the gas-phase dissociative ionization e⁻ + CH2FCH2 → C2H3F + H⁺ + 2 e⁻, parent molecule: 2-fluoroethyl radical
functional: CCSD(T)//ωB97X-D3(BJ)
remark: not checked against measurements
thermochemical threshold energy at 0 K: 14.95 eV

bare NiAl(110) surface, Cl atom (in Cl3MoO; bonded to Mo, and to Al of the surface; Cl-Mo 2.42 Å, Cl-surface Al 2.39 Å; one of 2 alike) of reacted MoOCl4 (split into Cl3MoO (on Al and Ni) and Cl (on Al and Ni)), adsorbed at a surface density of 1.08 × 10¹⁴ per cm²
functional: PBEsol ΔSCF on r2SCAN+rVV10 geometries
remark: not checked against measurements; other products may be lower
core-level Cl 2p3/2 binding-energy shift (relative to Cl bonded to Mo in gaseous MoOCl4, after adding the adsorbate-free surface's work function): -2.00 eV

amorphous TiO2 with 4.1×10¹⁴ OH/cm², reaction O-H* + HfCl4 → O-HfCl3* + HCl at a full inhibitor layer of acetylacetone (enol) (bound by Hacac + OH* → C5H7O2* + H2O; 2.0 per nm²), surface cell area 1.46 nm², p = 10 Pa
functional: transition-state theory on r2SCAN+rVV10
remark: not checked against measurements; one patch of a glass that a learned potential made; with estimated vibrations
log10 of the net rate per site in s⁻¹, ignoring competing reactions (150 °C): 3.7
log10 of the net rate per site in s⁻¹, ignoring competing reactions (250 °C): 4.1
log10 of the net rate per site in s⁻¹, ignoring competing reactions (350 °C): 4.1

W (110), bare, reaction MoCp2H2 → MoH(C5H5)2* + H* (MoCp2H2 = bis(cyclopentadienyl)dihydridomolybdenum) at a full inhibitor layer of bis(dimethylamino)dimethylsilane (bound by SiMe2(NMe2)2 → SiC4H12N* + C2H6N*; 1.3 per nm²), surface cell area 1.48 nm², p = 10 Pa
functional: transition-state theory on r2SCAN+rVV10
remark: not checked against measurements; from a constrained structure, not a true saddle; the inhibitors move aside, over an unknown barrier; the top may be a constrained point on the way into the layer; with estimated vibrations
log10 of the prefactor of the reaction from the adsorbed state in s⁻¹ (250 °C): 12.4
log10 of the rate constant of the reaction from the adsorbed state in s⁻¹ (250 °C): -6.0

Si-I, Fe–Ga defect pair (Fe_i–Ga_Si), charge 0, spin 3/2, about C3v symmetry, nucleus: Si with 4 Si at 2.34 to 2.39 Å and 1 Fe at 2.45 Å, 2.45 Å from the atom with the most spin, mean of 3 alike
functional: HSE06
net spin on the atom (in its Voronoi cell): 0.032 electrons
net s spin on the atom (in its PAW sphere): 0.001 electrons
net p spin on the atom (in its PAW sphere): 0.017 electrons
net d spin on the atom (in its PAW sphere): -0.003 electrons

Si–O hydrolysis (cluster: Si(OH)3-OSiH3, model for: SiO2, reagent and solvent: water), 2 additional explicit water molecules, pure water, associative pathway, not the lowest one found
functional: ωB97M-V/C-PCM//B3LYP-D4
remark: this method missed its lab check
Gibbs energy barrier at 25 °C (largest rise from the reactants or any minimum reached first): 106.1 kJ/mol

the reaction SiHOH* → SiOH* + H* on Ru/Si-terminated CsCl-type RuSi(110)
functional: rev-vdW-DF2
remark: this method missed its lab check
activation barrier from the adsorbed reactant: 0.62 eV

4H-CSi, B-for-C substitution (BC), 4H polytype, charge 0, spin 1/2, on the quasi-cubic site of C, about C1 symmetry, nucleus: B with 4 Si at 1.92 to 1.99 Å, part of the defect and with the most spin
functional: HSE06
remark: in a test radical the isotropic part was over 25% off the all-electron value
principal ¹¹B hyperfine value (smallest in size): -15.3 MHz
principal ¹¹B hyperfine value (middle in size): -16.1 MHz
principal ¹¹B hyperfine value (largest in size): 54.0 MHz
core-polarization part of the isotropic ¹¹B hyperfine coupling: -30.2 MHz

AlAs [F-43m], Frank partial of vacancy type, Burgers vector 1/3⟨111⟩, line along ⟨110⟩, fault plane (111), lowest core structure found, dipole array with cores 17 Å apart
functional: dielectric-dependent r2SCAN hybrid on r2SCAN geometries
remark: not checked against measurements; a split core, whose energy depends on the cell
line energy (core, elastic and stacking fault parts, mean of the Al and As cores): 1.096 eV/Å

cubic Rh [Fm-3m, cubic], P substituting for Rh at the unstable stacking fault for 1/6[11-2] slip on (111)
functional: r2SCAN
remark: not checked against measurements
segregation energy (on the site nearest the fault plane, negative if bound): -0.290 eV
change in the fault energy per 1% of sites (estimated for a dilute random solution): -21.4 mJ/m²

Cu (111), bare, reaction Hf(NMe2)4 → C8H23HfN4* + H* (by C-H scission; Hf(NMe2)4 = tetrakis(dimethylamido)hafnium) at a full inhibitor layer of pyrrole (bound by pyrrole → C4H4N* + ½ H2; 4.0 per nm²), less one molecule per cell,, 1.48 nm² supercell
functional: optB88-vdW//r2SCAN+rVV10
remark: not checked against measurements
transition-state energy (relative to the separated reactants): -0.50 eV
activation barrier (from the adsorbed state): 0.86 eV
reaction energy (from the separated reactants to the adsorbed products): -0.86 eV

cubic AsIn [F-43m, cubic], Ge-for-As substitution (GeAs), defects of charge -1 at 1 × 10²⁰ cm⁻³, no scattering by free electrons or holes
functional: r2SCAN + T-matrix and Boltzmann transport
remark: this method missed its lab check on dopants that give free carriers; the change in the bonds probably reaches beyond the atoms calculated; the host's gap nearly or wholly closes in this functional
mean phonon-defect scattering rate from the mass change alone (0.5 THz): 2.5e-05 ns⁻¹
mean phonon-defect scattering rate from the mass change alone (1 THz): 0.00065 ns⁻¹
mean phonon-defect scattering rate from the mass change alone (1.5 THz): 0.0099 ns⁻¹
mean phonon-defect scattering rate from the mass change alone (2 THz): 0.0078 ns⁻¹

rutile F2Mg, Zn interstitial defect (Zn_i), using elemental reference phases for the atomic chemical potentials
functional: HSE06
remark: a lower state may be missing; not checked against measurements
formation energy with Fermi level at valence band top (charge 0): 6.00 eV

amorphous phase of In-Ga-Zn-O with 1:3:6 cation stoichiometry, O atom (bonded to 1 In and 4 Zn; to 4 Zn without the defect; 2.93 Å from the defect) at an O vacancy (charge +2; the missing O was bonded to 2 Ga and 1 Zn; nearest metals Ga at 1.8 Å, Zn at 2.0 Å, Ga at 2.7 Å, Zn at 3.0 Å and Zn at 3.5 Å)
functional: LAK on r2SCAN geometries
remark: such values missed their lab check; a learned potential made the glass; includes a lasting rearrangement of the glass
quadrupole coupling C_Q of ¹⁷O: 2.31 MHz

a-InGaZnO4 (cooling rate 270 K/ps), Zn atom (with a share of the trapped electrons; neighbours O at 2.06, 2.10 and 2.24 Å; nearest metal Zn at 2.57 Å; 1.67 Å from the defect) at an O vacancy (charge 0; the missing O was bonded to 1 In and 2 Zn; nearest metals Zn at 1.7 Å, Zn at 1.7 Å, In at 2.5 Å, Ga at 3.6 Å and Zn at 3.6 Å)
functional: LAK ΔSCF on r2SCAN geometries
remark: not checked against measurements; a learned potential made the glass
core-level Zn 2p binding-energy shift (relative to its element's mean in the defect-free film): 0.00 eV

cleavage of H from the cyclic adsorbate cyclo[C(C(C)(CH3))CHCHC(CH2)CHCH]*, leaving cyclo[C(C(C)(CH3))CHCC(CH2)CHCH]* and H*, on Ru(0001)
functional: harmonic transition-state theory on RPBE//rev-vdW-DF2
log10 of the forward rate constant in s⁻¹ (200 °C): 4.3
log10 of the forward rate constant in s⁻¹ (300 °C): 5.8
log10 of the forward rate constant in s⁻¹ (400 °C): 6.9
log10 of the backward rate constant in s⁻¹ (300 °C, per site at unit coverages): 8.1

YMgGa [P-62m], r2SCAN structure
functional: r2SCAN + spin-orbit coupling + Boltzmann transport with a constant relaxation time
remark: the same calculation in r2SCAN missed its lab check on Hall coefficients for a constant mean free path; the mean Hall coefficient's sign depends on the scattering that is assumed; so anisotropic that a polycrystal's value can lie far from the mean
ordinary weak-field Hall coefficient at 295 K (negative if electron-like) (field along a): -34.4 ×10⁻¹⁰ m³/C
ordinary weak-field Hall coefficient at 295 K (negative if electron-like) (field along c): 228 ×10⁻¹⁰ m³/C
ordinary weak-field Hall coefficient at 295 K (negative if electron-like) (averaged over directions): 53.0 ×10⁻¹⁰ m³/C

amorphous InGaO_x (In/Ga = 2/1), O atom (neighbours Ga at 1.86 Å (which has 3 O), In at 2.09 Å (6 O), In at 2.29 Å (5 O), In at 2.37 Å (6 O); 2.78 Å from the defect) at an O vacancy (charge +1; the missing O was bonded to 1 In and 2 Ga; nearest metals Ga at 1.8 Å, Ga at 2.1 Å, In at 2.3 Å, In at 3.1 Å and In at 3.5 Å)
functional: LAK on r2SCAN geometries
remark: not checked against measurements; a learned potential made the glass; it may ionize in a larger cell; this form is never the stable one in HSE06
isotropic ¹⁷O hyperfine coupling: -50.8 MHz
principal ¹⁷O hyperfine value (smallest in size): -39.4 MHz
principal ¹⁷O hyperfine value (middle in size): -39.9 MHz
principal ¹⁷O hyperfine value (largest in size): -73.2 MHz

wurtzite AlN with Er on 4.17% of the cation sites, stress-free, one quasi-random Al46Er2N48 cell
functional: r2SCAN
static permittivity perpendicular to c (at fixed strain): 8.07
static permittivity along c (at fixed strain): 9.58

wurtzite GaN [P6_3mc, hexagonal], H–H defect pair (H_i–H_i), charge 0, C3v symmetry, local vibrational mode: the highest of 3, mainly a stretch of H-H
functional: PBEsol at r2SCAN's lattice
harmonic wavenumber: 4127 cm-1

CHF3 + clean bixbyite In2O3(111) system, molecularly adsorbed at 0.56 per nm²
functional: r2SCAN+rVV10
deformation energy of the surface: 0.02 eV
deformation energy of the adsorbate: 0.04 eV
interaction energy of the deformed adsorbate and surface: -0.69 eV
nonlocal dispersion term of the adsorption energy: -0.21 eV
zero-point energy change on adsorption: 0.02 eV
highest harmonic wavenumber of the adsorbate: 3091 cm-1

gas-phase dissociative electron attachment e⁻ + BuPO3H2 → CH3CH2CH2CH2P(O)OH⁻ + OH, parent molecule: butylphosphonic acid
functional: CCSD(T)//ωB97X-D3(BJ)
remark: not checked against measurements
thermochemical threshold energy at 0 K: 3.24 eV

trigonal Te [P3121], interstitial Cr
functional: HSE06
remark: a lower state may be missing; a further charge may be stable; this method missed its lab check
lowest stable charge: 0.00 e

cubic NTi [Fm-3m, cubic], V_Ti–H complex
functional: r2SCAN+rVV10 on rescaled r2SCAN geometries
remark: not checked against measurements
log10 of the vacancies per host atom needed to trap half of the H (100 °C): -25.4
log10 of the vacancies per host atom needed to trap half of the H (400 °C): -14.5
log10 of the vacancies per host atom needed to trap half of the H (800 °C): -9.4